First-principles data

GaVO3 in #12 / r²SCAN+U (remark: the magnetic order is undecided) / magnetization M 0.00 μB/atom
Y2Zr2O7 (02-1) in #2 / r²SCAN / surface formation energy 1.10 J m⁻²
SrCu2O3 in I41/amd / r²SCAN+U / bulk modulus 108 GPa
ClF5 in #79 / r²SCAN / E_form -0.66 eV per atom